formula & space group & case & method & result \\
\hline
AcLuS$_{3}$ & Pnma & - & DFT-r2SCAN & computed smallest direct band-gap energy E$_{g}$,dir 2.93 eV \\
InOsTh & Pnma & - & DFT-r2SCAN & G 31 GPa; Young's modulus (Y) 86 GPa \\
InNiTh & P-62m & - & DFT-r2SCAN & cell volume per atom 21.4 Å³/atom \\
GaZnTi$_{2}$ & P4/mmm & - & DFT-r2SCAN & net magnetization 0.00 Bohr magnetons per atom \\
K$_{2}$Rb$_{4}$Xe$_{3}$Te$_{3}$ & I4/mmm & - & DFT-HSE06 & computed smallest direct band-gap energy E$_{g}$,dir 3.02 eV \\
Bi$_{2}$HgCs$_{4}$ & C2/m & - & r2SCAN+rVV10 & ρ 5.57 g/cm^3; energy above the convex hull of competing phases 9 meV per atom; cohesive energy 1.80 eV atom⁻¹ \\
BaB$_{2}$O$_{3}$F$_{2}$ & P2$_{1}$ & - & DFT-r2SCAN & ΔH$_{f}$ -3.20 eV atom⁻¹ \\
SrCaCo2O5 & Pmc21 & - & DFT-r2SCAN & cell volume per atom 12.5 Å³/atom \\
orthorhombic lanthanum gallium oxide & Pnma & - & DFT-PBE & net magnetization 0.00 Bohr magnetons per atom \\
FeNiTl$_{2}$Cl$_{6}$ & P4/mmm & - & r2SCAN+U+rVV10 & cell volume per atom 23.0 Å³/atom \\
iron thiogermanate (Fe$_{2}$GeS$_{4}$) & I-42m & - & r2SCANh & ΔH$_{f}$ -0.47 eV atom⁻¹ \\
Na5Lu3Fe2O10 & C2/m & - & r2SCAN+U & ΔH$_{f}$ -2.57 eV atom⁻¹ \\
BeLiBO$_{3}$ & Cc & - & DFT-r2SCAN & net magnetization 0.00 Bohr magnetons per atom \\
AgCaLiC$_{4}$ & P1 & - & DFT-HSE06 & computed bandgap energy 4.02 eV \\
LiMo3Se3Br & P-1 & no spin & DFT-r2SCAN & cell volume per atom 20.6 Å³/atom \\
Pt$_{8}$V & I4/mmm & - & DFT-PBE & G 86 GPa; Young's modulus (Y) 231 GPa \\
Rb3Co2O5 & Pm & - & r2SCAN+U & cell volume per atom 18.5 Å³/atom \\
MnVH$_{4}$ & P4/mmm & - & DFT-r2SCAN & cell volume per atom 6.7 Å³/atom \\
Mg$_{2}$LiB & P-3m1 & - & DFT-r2SCAN & ΔH$_{f}$ -0.07 eV atom⁻¹ \\
Fe$_{2}$MnO$_{2}$F$_{4}$ & Pnnm & - & r2SCAN+U & cell volume per atom 11.6 Å³/atom \\
RbBa2Cr2F11 & I4/mmm & - & r2SCAN+U & largest site-resolved magnetic moment 2.39 μB; μ_0M_s 0.00 T; energy gain of the FM state over the most stable alternative spin configuration -12 meV per magnetic atom \\
SnPtCs$_{2}$ & Cmcm & no spin & DFT-r2SCAN & ρ 5.41 g/cm^3; cohesive energy 2.83 eV atom⁻¹; total density of states (TDOS) at E$_{F}$ 0.677 per eV per atom \\
barite-type barium beryllium fluoride & - & - & DFT-r2SCAN & ΔH$_{f}$ -3.94 eV atom⁻¹ \\
CdPd$_{2}$La$_{2}$ & P4/mbm & - & DFT-r2SCAN & ΔH$_{f}$ -0.80 eV atom⁻¹ \\